Simulation summary

* TaNb2 (I4/mmm), on the lattice of TaMo2: WC density of states within about 0.2 eV of the Fermi level 1.202 states/eV per atom, mean Fermi velocity 5.381 10⁵ m/s